DFT results

Q: What does GFN1-xTB (tight binding) give for lonsdaleite elemental silicon?
A: The ΔE vs. the cubic diamond phase is 17.64 meV/atom.